{"formula": "monoclinic LiC2O2", "sg": "C2/m, No. 12", "case": "biaxially strained by +1% in the (010) plane", "xc": "mBEEF", "volume [Å3/atom]": 11}
{"formula": "trigonal Sr2TeI2", "sg": "P-3m1, No. 164", "case": "biaxially strained by +2% in the (0001) plane", "xc": "LDA", "volume [Å3/atom]": 40}
{"formula": "monoclinic LiScSSe", "sg": "Cc, No. 9", "xc": "PBEsol", "volume [Å3/atom]": 24}
{"formula": "rhombohedral Sn5S2Se2Te", "sg": "R3m, No. 160", "case": "biaxially strained by -1.2% in the (10-10) plane", "xc": "HSE03", "remark": "doubtful: the cell's symmetry or starting geometry may have kept it from a lower structure", "volume [Å3/atom]": 27}
{"formula": "BaSrCuO2Se", "sg": "I4/mmm", "case": "+1% biaxial strain in the (001) plane", "xc": "PET-MAD-S 1.6 (machine-learned potential)", "volume [Å3/atom]": 19}
{"formula": "tetragonal Zn2SnSiP4", "sg": "I-4, No. 82", "xc": "r²SCAN+D3(BJ)", "volume [Å3/atom]": 20}
{"formula": "Ir2PtNiAl2", "sg": "P4mm", "xc": "HSE06", "volume [Å3/atom]": 13}
{"formula": "trigonal Sn2Si3C4Ge", "sg": "P3m1, No. 156", "case": "+0.5% [11-20] uniaxial strain", "xc": "PET-MAD-S 1.6 (machine-learned potential)", "volume [Å3/atom]": 15}
{"formula": "orthorhombic Ca6NiPd2In3", "sg": "Cmmm, No. 65", "xc": "SG4", "volume [Å3/atom]": 24}
{"formula": "tetragonal YAuNiGe2", "sg": "I-4m2, No. 119", "xc": "r2SCAN", "volume [Å3/atom]": 18}
{"formula": "Nb2VMn3", "sg": "P4/mmm", "case": "+2% biaxial strain in the (110) plane", "xc": "PBEsol", "volume [Å3/atom]": 13}
{"formula": "orthorhombic TiGaSi", "sg": "Cmcm, No. 63", "xc": "CHGNet 0.3.0 (machine-learned potential)", "volume [Å3/atom]": 15}